Simulation summary

With PET-OMat-S (machine-learned potential), we obtain for Hf₂TiMo₃C₂ [P3m1, No. 156] (remark: without LO-TO splitting) a highest-frequency Γ mode without LO–TO splitting of 624 cm⁻¹.
Calculations on BeCdHgTe₃ [P3m1, No. 156] with MACE-MPA-0 (machine-learned potential) (remark: without LO-TO splitting) yield a highest-frequency Γ mode without LO–TO splitting of 445 cm⁻¹.